- SrIn2As2 (space group P2/m): hybrid DFT (HSE06) calculated minimum direct band gap 0.88 eV, calculated band-gap energy (incl. SOC) 0.87 eV
- cubic TcSrO3: DFT (r2SCAN) net magnetic moment μ 0.0 μB per atom
- tetragonal ordered Cs0.5Rb0.5CdF3 (space group P4/mmm, No. 123): hybrid DFT (HSE06) calculated minimum direct band gap 6.85 eV, calculated band-gap energy (incl. SOC) 5.32 eV
- monoclinic Cu3Ni7 (space group C2/m, No. 12): DFT (r2SCAN) net magnetic moment μ 0.4 μB per atom [expt.: Cu0.3Ni0.7 (alloy): saturation moment per atom 0.17 μB (150 K, 23.4 nm thick film, at 4.5 kOe, polarized neutron reflectometry)]
- NaIn2I3 (space group Immm): hybrid DFT (HSE06) calculated E_gap 2.0 eV
- orthorhombic Bi2GaLiRb2 (space group Ibam, No. 72): r2SCAN+rVV10 convex hull distance ΔE_hull 0.0 meV/atom, E_coh per atom 2.40 eV/atom, density ρ 5.48 g/cm3, formation energy per atom including spin-orbit coupling -0.486 eV/atom
- monoclinic CoYLa (space group P2_1/m, No. 11): DFT (r2SCAN) 5d-projected local density of states at the Fermi level per eV per lanthanum atom 1.07, 4f-projected local density of states at the Fermi level per eV per lanthanum atom 0.12, 4d-projected local density of states at the Fermi level per eV per yttrium atom 0.93, 3d-projected local density of states at the Fermi level per eV per cobalt atom 0.59
- tetragonal Y4Se7 (space group P-42m, No. 111): DFT (r2SCAN) bulk elastic modulus 76 GPa
- Hf2WGa2 (space group P4/mbm): DFT (r2SCAN) principal EFG component Vzz at the Ga site -3.92 ×10²¹ V/m², EFG asymmetry (Ga) 0.62, size of the Ga NMR quadrupolar coupling CQ 16.2 MHz, maximum gallium nuclear quadrupole resonance (NQR) frequency 8.61 MHz
- orthorhombic PdCs2Se2 (space group Immm, No. 71): r2SCAN+rVV10 hole effective mass along the b axis 0.91 m₀, mh* (∥ a) 1.1 m₀, c-axis hole mass mh,c 2.0 m₀
- 6H-perovskite Ru2SmBa3O9: DFT (r2SCAN) (remark: 4f levels left out) convex hull distance ΔE_hull 0.0 meV/atom, density ρ 6.71 g/cm3, non-4f contribution to the total magnetic moment 0.00 μB per formula unit
- monoclinic VTi2Sr3O9 (space group C2/m, No. 12): r2SCAN+U size of the V NMR quadrupolar coupling CQ 4.28 MHz, maximum vanadium nuclear quadrupole resonance (NQR) frequency 0.918 MHz
- tetragonal Sn4Pd15Y (space group P4/mmm, No. 123): DFT (r2SCAN) 4d-projected local density of states at the Fermi level per eV per yttrium atom 0.15, 4d-projected local density of states at the Fermi level per eV per palladium atom 0.090, 5s-projected local density of states at the Fermi level per eV per tin atom 0.012, 5p-projected local density of states at the Fermi level per eV per tin atom 0.12
- rhombohedral BiLa2Sb (space group R-3m, No. 166): r2SCAN+rVV10 wavelength of the dip in R(λ) 650 nm, reflectance at the local minimum of the reflection spectrum 36 %
- trigonal Al2YbSi2 (space group P-3m1, No. 164): DFT (r2SCAN) (remark: metallic, and in good metals electrons carry most of the heat) bulk modulus divided by modulus of rigidity 1.49, longitudinal wave velocity 5.34 km/s, shear wave velocity 3.18 km/s, Debye sound velocity vD 3.52 km/s, θ_Debye 385 K, minimum lattice thermal conductivity 0.88 W/mK
- GaCrTi3Se8 (space group R3m): r2SCAN shifted to the HSE06 gap real part of the refractive index at 589 nm with the electric field perpendicular to c 3.64, real part of the refractive index for E ∥ c at 589 nm 3.36